{"compound": "δ′-Al₃Li", "method": "isotropic Eliashberg theory in r2SCAN", "r2SCAN-based critical temperature within the isotropic Migdal–Eliashberg formalism [K]": 0.3}
{"compound": "Rh₂Ru₂ScY", "space_group": "Imm2, #44", "method": "isotropic Eliashberg theory in r2SCAN", "r2SCAN-based critical temperature within the isotropic Migdal–Eliashberg formalism [K]": 2.4}